Simulation summary

Ti diffusion in bulk fcc Cu; DFT (PBEsol) (remark: the same calculation in r2SCAN missed its lab check); E$_m$(Ti_Cu–V_Cu): 0.74 eV